Simulation summary

[r2SCAN+rVV10 and r2SCAN] ordered Mg0.5Zn0.5Te (space group Pmc21, no. 26): position of the strongest Raman peak = 74 1/cm, percentage contribution of the strongest mode to the total integrated Raman intensity = 34, Raman efficiency of the strongest peak = 42 ×10⁻⁹ per cm per sr, total Raman scattering efficiency = 120 ×10⁻⁹ per cm per sr, average electronic dielectric constant = 6.17
[HSE06 + spin-orbit coupling] ordered Ba0.8Sr0.2Te (space group R-3m, no. 166): a-axis electrical conductivity per relaxation time σ/τ of the undoped material at 900 K = 3.1e-05 ×10¹⁸ per Ω m s
[r2SCAN+U] InCr2VO6 (space group R3), at 600 K: lattice contribution to the thermal conductivity parallel to a = 5.3 W m-1 K-1, LTC along the b-axis = 5.3 W m-1 K-1, lattice thermal conductivity κ_l in the c direction = 5.6 W m-1 K-1
[r²SCAN] SiC (space group P3m1): Δa/a (%) per 1% ΔV/V = 0.33, % change in c per 1% change in cell volume = 0.33
[HSE06 + spin-orbit coupling] IrBi2 (space group P21/c, no. 14), p-type carriers: Seebeck coefficient α for a doping density of 1e+18/cm³ at room temperature = 69 uV/K, Seebeck coefficient α for a doping density of 1e+19/cm³ at room temperature = 250 uV/K, Seebeck coefficient α for a doping density of 1e+20/cm³ at room temperature = 133 uV/K, Seebeck coefficient α for a doping density of 1e+21/cm³ at room temperature = 54 uV/K
[r²SCAN] BaZnO2 (space group Pna21, no. 33) (remark: signs depend on the cell's orientation): linear electrooptic coefficient r33 (ionic term) = -6.18 pm/V, linear electrooptic coefficient r23 (ionic term) = 2.55 pm/V, linear electrooptic coefficient r13 (ionic term) = 2.14 pm/V, linear electrooptic coefficient r51 (ionic term) = 1.84 pm/V, linear electrooptic coefficient r42 (ionic term) = 1.55 pm/V
[r2SCAN+rVV10 and r2SCAN] SrCaAuBi (space group F-43m): single-crystal elastic constant C11 = 93.2 GPa, single-crystal elastic constant C12 = 20.0 GPa, single-crystal elastic constant C44 = 15.5 GPa
[GGA-PBEsol] CrRh2Te4 (space group C2/m, no. 12): electrical resistivity at 300 K = 85.0 μΩ cm; vs expt.: resistivity 1000 μΩ cm (Cr3S4 type, 298 K)